First-principles data

compound & space group & case & theory & remark & binding energy (of the most stable configuration found, positive if they attract) [eV] \\
\hline
Mo & Im-3m & Ni-C pair (Ni on Mo's site and interstitial C), 108-site supercell & r2SCAN & not checked against measurements; the interaction reaches far, so further shells and periodic images may matter & 1.166 \\